Computed values

DFT (PBEsol) gives Zr substituting for Nb in NbS (P-3m1) (1 in 18) a mean density of states in a window of roughly ±0.4 eV centred on E$_{F}$ of 0.600 states/eV per atom.